ordered Sc0.25In0.75N (space group P-43m) was studied in SevenNet-0 (machine-learned potential), where its maximum zone-centre phonon frequency ω_max of the modelled cell equals 582.4 cm^-1 and its E_mix (ref. InN and ScN, both F-43m) equals 2.798 meV/atom.